When an O atom (bonded to 2 In and 2 Zn at 1.85 to 2.41 Å) in amorphous InGaZnO4 (cooled at 3 K/ps) (defect-free, quenched sample 5) is calculated with HSE06 on r²SCAN geometries (remark: such values missed their lab check; a learned potential made the glass), the nuclear quadrupole coupling constant C_Q of ¹⁷O is 2.58 MHz.